When a surface Si atom (bonded to H and 3 Si; 0.9 Å below the adsorbate-free surface's top heavy atom) beside intact adsorbed RuO4 on hydrogen-passivated Si(111) surface with one H per outermost Si atom (coverage = 0.87/nm2) is calculated with r2SCAN+rVV10 (remark: at best metastable, as a reacted form is lower; a bond of the surface opens), the r(Si-H) is 1.52 Å, the d_min(Si–Si) is 2.32 Å and the longest Si–Si bond length is 2.33 Å.
We ran PBE0-D3(BJ) on the gas-phase reaction Mo(EtCp)(CO)2(NO) → Mo(EtCp)(CO)2 + NO and found that its initial-state Mo-N bond length for the ligand that is lost is 1.801 Å, its total Wiberg-Mayer bond order to the dissociating ligand is 1.50, its relaxed bond stiffness (inverse compliance) of the bond being cleaved is 520 N/m, its atoms-in-molecules (AIM) charge on the leaving ligand in the reactant is -0.49 e and its unrelaxed electronic dissociation energy is 364 kJ mol⁻¹.
We ran ωB97M-V/SMD//B3LYP-D4 on the aqueous cleavage of the Si-H bond of SiH(SiH3)2-H (a cluster model of silicon) by HF with HCl (direct mechanism with no adduct intermediate, 3 additional explicit waters, preformed etchant complex at 1 mol/L) (remark: this method missed its lab check) and found that its electronic energy of the reactant complex relative to the isolated reactants is -23.1 kJ mol⁻¹, its electronic energy of the transition state relative to the separated reactants (Si-F forms, Si-H breaks and 3 H transfers) is 46.9 kJ/mol and its relative electronic energy of the product complex (separated reactants set to zero) is -88.8 kJ mol⁻¹.
When the electron-induced loss of a singly charged chlorine cation from gas-phase InCl₂(NiPr₂) leaving neutral InCl(NiPr₂) and 2 free electrons is calculated with ωB97M-V//ωB97X-D3(BJ) (remark: not checked against measurements), the thermochemical threshold at 0 K is 16.85 eV.
When the CCC adsorbate on the Al/Co-terminated CoAl(110) facet is calculated with optB88-vdW//rev-vdW-DF2 (remark: the same calculation in rev-vdW-DF2 missed its lab check; the program warned about an electronic state), the formation energy relative to CH₄(g) and H₂(g) is 5.05 eV.
When the band of the Si-O stretch of OH bonded to Hf and Si (mixed with the motion of the slab's own bonds; one mode per cell) at the reacting site after the step O-HfCl3* + H2S → O-HfCl2(SH)* + HCl (earlier: HfCl4 binds at O-H and loses Cl as HCl) on alpha-cristobalite SiO₂ (101) surface carrying 4.9 × 10¹⁴ single silanols/cm² (1.6 nm² supercell) is calculated with GGA-PBEsol (remark: the product may have lower forms), the bond length averaged over the stretching bonds is 1.686 Å.
When a pair of neutral Rb and Os atoms in vacuum (lowest-lying state found, central collision (b = 0), energy in the centre-of-mass frame) is calculated with scalar-relativistic LDA (remark: not checked against measurements), the distance of closest approach at 300 eV is 0.939 Å, the distance of closest approach at 1000 eV is 0.696 Å and the distance of closest approach at 3000 eV is 0.513 Å.
We ran ωB97M-V/SMD//B3LYP-D4 on the aqueous cleavage of the Si-O bond of Si(C2H5)(OH)2-OSiH3 (a cluster model of a low-k film or a silane's monolayer) by HF with H3O⁺ (3 extra explicit H2O, [preassociated etchant] = 1 M, associative mechanism) (remark: this method missed its lab check) and found that its Gibbs energy change ΔG for forming the prereaction complex from the separated reactants at 25 °C is 16.2 kJ mol⁻¹, its ΔG(separated reactants → TS1) for Si-F formation with 3 H transfers at 25 °C is 63.4 kJ mol⁻¹, its Gibbs energy change from the separated reactants to the first intermediate (adduct) at 25 °C is 25.8 kJ mol⁻¹, its relative free energy of the second transition structure (H transfer) at 25 °C, with the sum of the isolated reactants set to zero is 52.3 kJ mol⁻¹, its free energy of intermediate 2 (an adduct) with respect to the isolated reactants at 25 °C is 41.5 kJ mol⁻¹ and its G(TS3, Si-O breaking + H transfer) − G(separated reactants) at 25 °C is 45.7 kJ mol⁻¹.
When hydrolysis of the Si–N bond in the silicon nitride cluster model Si(NH₂)₃-NHSi(OH)₃ by water in aqueous solution (+3 explicit H2O, pure H2O, associative, not the lowest path found) is calculated with r2SCAN-D4/SMD//B3LYP-D4 (remark: this method missed its lab check; ωB97M-V's Si-N barriers are far below those from measured etch rates), the Gibbs free energy barrier at 25 °C (largest rise from the reactants or any preceding minimum) is 49.2 kJ mol⁻¹.
We ran RPBE on a 2-atom Au cluster on Cu(111) (lowest form found, unreacted with the surface) (remark: the same calculation in r2SCAN+rVV10 missed its lab check) and found that its binding energy per atom relative to isolated adatoms (positive = bound) is -0.03 eV, its E_(N−1) + E_1 − E_N (adsorbed clusters and isolated adatom) is -0.05 eV, its formation energy per atom relative to the bulk metal is 0.03 eV and its per-atom atomization energy of the supported cluster, to free atoms and the bare surface is 2.43 eV.
When A15 Nb₃Sb (r²SCAN geometry) is calculated with GGA-PBEsol, the average Fermi velocity is 3.52 ×10⁵ m/s.
We ran DFT-LDA on polar o-Hf₀.₅Zr₀.₅O₂ with 6.25% of the cations replaced by Al and 1.56% of the O sites left vacant as compensation ((001) film, -1% biaxial strain, Hf₁₅Zr₁₅Al₂O₆₃ SQS cell, homogeneous polarization switching with polar and spacer layers interchanged) (remark: the same calculation in r2SCAN+rVV10 missed its lab check; real films switch at far lower fields) and found that its intrinsic E_c from the steepest slope of the path (forward) is 8.2 MV/cm and its intrinsic coercive field from max. dE/dP along the path, backward switching is 3.5 MV/cm.
We ran r2SCAN ΔSCF on an As monovacancy next to an Al monovacancy (V_As–V_Al) in zincblende AlAs (F4̄3m) (charge -2, atom: Al with 3 As at 2.48 to 2.50 Å, 2.2 Å from the defect) (remark: such values missed their lab check, which had only other elements) and found that its Al 2p BE shift vs. pristine crystal is -0.37 eV, its initial-state component of the aluminum 2p XPS chemical shift, referenced to the defect-free host is 0.01 eV and its final-state contribution to the Al 2p core-level shift relative to the perfect crystal is -0.38 eV.
When the gas-phase reaction CoCp(chd) → Co(chd) + Cp (chd: 1,3-cyclohexadiene) is calculated with a collision-limit estimate on PBE0-D3(BJ) (remark: not checked against measurements; a ground state's spin is unsure), the log₁₀ of the upper-bound high-pressure-limit rate coefficient in s⁻¹ at 200 °C is -22.2, the log₁₀ of the upper-bound high-pressure-limit rate coefficient in s⁻¹ at 300 °C is -14.6 and the log₁₀ of the upper-bound high-pressure-limit rate coefficient in s⁻¹ at 400 °C is -9.3.
We ran ωB97M-V//ωB97X-D3(BJ) on gaseous SeO(OH)⁻ (anion of: hydroxooxoselenium) and found that its GS spin multiplicity is 1.
When a single interstitial Al atom in a-Ni₅₅W₄₅ (initially placed in the largest voids and relaxed, averaged over sites) is calculated with r²SCAN (remark: not checked against measurements; a learned potential made the glass), the solution energy referenced to bulk Al is -0.56 eV.
When the reaction Co(Me2amd)2* → Co(Me2amd)2(g) (Me2amd = N,N'-dimethylacetamidinate) at the added Co atom (originally bonded to 3 Co) on Co(0001) surface with an adatom (surface unit cell of 1.31 nm²) is calculated with r2SCAN+rVV10 (remark: not checked against measurements; a state may be metastable; another spin state is close in energy), the E_des of the etch product is 4.29 eV.
When Ti5Si3 (P63/mcm) (r2SCAN structure) is calculated with GGA-PBEsol, the ρ₀λ product along a (constant mean free path approximation) is 26.3 ×10⁻¹⁶ Ω m², the product of bulk resistivity and electron mean free path for current along c, with constant mean free path is 16.4 ×10⁻¹⁶ Ω m² and the ratio λ/⟨σ⟩ of mean free path to direction-averaged conductivity (constant λ) is 21.9 ×10⁻¹⁶ Ω m².
When the reaction CH3CH2I* → C2H5* + I* on Ru(0001) is calculated with harmonic transition-state theory on RPBE//rev-vdW-DF2 (remark: further bonds break past the saddle), the log10 k_fwd (s⁻¹) at 200 °C is 12.0, the log10 k_fwd (s⁻¹) at 300 °C is 12.2, the log10 k_fwd (s⁻¹) at 400 °C is 12.4, the base-10 logarithm of the per-site reverse rate constant in s⁻¹ at 300 °C and unit coverages is 0.9 and the log10 γ at 300 °C, γ = reaction probability per gas-surface collision is -0.6.
We ran HSE06 ΔSCF on r2SCAN+rVV10 geometries on a surface Ti atom (bonded to 6 O; 1.1 Å below the surface's top heavy atom; one of 6 alike) of bare rutile TiO2(110) (remark: its calibration, in a metal, may not carry over; less sure for a transition metal in a compound) and found that its Ti 2p3/2 binding energy (referenced to the vacuum level, calibrated to one measured line) is 463.44 eV.
When LiPd (P-6m2) (r2SCAN structure) is calculated with r2SCAN + SOC, the G/A (ballistic) across (0001) is 0.254 ×10¹⁵ S/m², the G/A (ballistic) across (101̄0) is 0.720 ×10¹⁵ S/m², the G/A (ballistic) across (112̄0) is 0.765 ×10¹⁵ S/m² and the G/A (ballistic) across (101̄1) is 0.647 ×10¹⁵ S/m².
We ran GGA-PBEsol on t-phase ZrO₂ (P42/nmc) with 6.25% Sc (cation-site basis) and 1.56% compensating O vacancies (O-site basis) (epitaxially strained to the (001) plane of the polar phase at +1% biaxial strain, in its own lowest-energy orientation, single Zr₃₀Sc₂O₆₃ SQS) (remark: the same calculation in r2SCAN+rVV10 missed its lab check; functionals disagree widely) and found that its mean static k value at fixed strain is 101.8, its ε_⊥ at constant strain (4-fold axis in-plane) is 116.9, its smallest principal value of ε_r^S (static) is 20.0, its intermediate principal static dielectric constant (strain-clamped) is 92.7 and its largest eigenvalue of the static dielectric tensor at fixed strain is 192.6.
When Cl on O's site in amorphous In-Zn oxide (In:Zn = 2:1) (at an O site originally bonded to In at 2.05 Å, In at 2.10 Å, In at 2.20 Å, In at 2.34 Å) is calculated with HISS (remark: a learned potential made the glass; not checked against measurements; one site in one model; includes a lasting rearrangement of the glass), the (1+/1-) CTL below the CBM is -1.43 eV.
When a pair of neutral Mo and Hg atoms in vacuum (lowest electronic state found, classical scattering, repulsive part of the potential, vs. center-of-mass energy) is calculated with scalar-relativistic PBE0 (remark: not checked against measurements), the momentum-transfer cross section at 100 eV is 5.48 Å², the momentum-transfer cross section at 300 eV is 3.51 Å², the momentum-transfer cross section at 1000 eV is 2.05 Å² and the momentum-transfer cross section at 3000 eV is 1.14 Å².
We ran HSE06 + one-dimensional multiphonon theory on Os incorporated on the Ga sublattice (Os_Ga) in ZnGaInO₄ (P2/m) (cation-ordered structure, total magnetic moment 1 μB for q = +2 and 0 μB for q = +1) (remark: the spin is unsure; from an extrapolated curve; such values missed their lab check badly, and real capture can be far faster) and found that its direct nonradiative multiphonon hole capture cross section at room temperature, initial charge state +1 is 3.2e-23 cm², its direct nonradiative multiphonon hole capture cross section at T = 450 K, initial charge state +1 is 4e-22 cm², its hole trapping coefficient at room temperature via direct multiphonon emission, trap charge state +1 prior to capture is 2.6e-16 cm³/s and its local Arrhenius activation energy of the cross-section for capturing a hole at charge +1, near 300 K is 0.16 eV.
We ran PBE0-D3(BJ)//ωB97X-D3(BJ) on the gas-phase ion-pair formation e⁻ + Al(iPr)Cl2 → Al(iPr)Cl⁺ + Cl⁻ + e⁻ (remark: not checked against measurements) and found that its thermochemical threshold at 0 K is 8.23 eV.
We ran HSE06 on r2SCAN geometries on an O atom (bonded to 4 In; 3.62 Å from the defect) at interstitial H (charge -1; as a hydroxyl; nearest metals Zn at 2.0 Å, In at 2.4 Å, In at 2.7 Å, In at 2.7 Å and In at 3.0 Å) in amorphous ternary oxide containing indium and zinc in a mole ratio of 1 to 1 (remark: such values missed their lab check; a learned potential made the glass; metals trap two of the electrons, and in HSE06 such forms are almost never as stable as charge +1; the sign means little, as η is near 1) and found that its nuclear quadrupole coupling constant C_Q of ¹⁷O is 2.92 MHz.
When gaseous PH(OH)⁻ (singlet, anion of: hydrido(hydroxo)phosphorus) is calculated with ωB97X-D3(BJ), the P–H distance (center to ligand) is 1.440 Å, the P–O separation is 1.754 Å and the angle H-P-O is 97 deg.
When the reaction Si-O + HCl → Si-Cl + H-O of one molecule with one Si-O bond in organosilica glass (SiCOH) with Si:CH3 = 3:2 (model composition Si₂₇C₁₈O₄₅H₅₄) (single site chosen for low product energy, bond length: 1.64 Å, attacked Si coordination: 3 O + 1 C, leaving O coordination: 2 Si, bond angle at that O: 140°) is calculated with transition-state theory on r2SCAN+rVV10 (remark: not checked against measurements; the glass is a bond-switching model; rough, as the saddle's unstable mode wasn't resolved; no tunnelling or back reaction), the log10 of the pre-exponential factor in s⁻¹ at 900 °C, including the zero-point contribution is 11.5.
We ran HSE06 ΔSCF on a Si atom (bonded to 4 C at 1.88 to 1.98 Å; 0.7 Å into the 4H-SiC from the interface at the Si face (0001) of 4H-SiC) in a stack of SiO2 on the polar faces of 4H-SiC (model 4) (remark: atoms' shifts narrowly missed their lab check; one small model of the interface; the frozen core made Si's shifts 12% too large in test molecules) and found that its ΔBE(Si 2p) vs. the 4H-SiC interior mean is 0.04 eV.
We ran r2SCAN-D4/SMD//B3LYP-D4 on the aqueous cleavage of the Si-O bond of Si(CH2Cl)(OH)2-OSiH3 (a cluster model of a low-k film or a silane's monolayer) by HF (associative attack at 1 molar etchant, with 3 more water molecules included explicitly) (remark: this method missed its lab check) and found that its Gibbs energy change ΔG for forming the prereaction complex from the separated reactants at 25 °C is 10.6 kJ mol⁻¹, its ΔG(separated reactants → TS1) for Si-F formation with 2 H transfers at 25 °C is 45.1 kJ mol⁻¹, its Gibbs energy change from the separated reactants to the first intermediate (adduct) at 25 °C is 46.4 kJ mol⁻¹, its free energy of intermediate 2 (an adduct) with respect to the isolated reactants at 25 °C is 45.4 kJ mol⁻¹ and its relative Gibbs energy of the post-reaction complex (25 °C, separated reactants as zero) is 10.4 kJ mol⁻¹.
We ran HSE on a near-interface V_As at the cation-terminated In₀.₅Ga₀.₅As(001)/Al₂O₃ interface (1.9 Å into the In0.5Ga0.5As from interface 2, the lower cation-terminated (001) face of In0.5Ga0.5As against Al2O3, at a site bonded to 2 Ga + 2 In, Fermi level at the VBM of In0.5Ga0.5As, against grey As) (remark: one site in one model; the defect moves or rebonds away from this site; includes a wider rearrangement of the stack; not checked against measurements) and found that its defect formation energy in charge state -3 is 5.50 eV.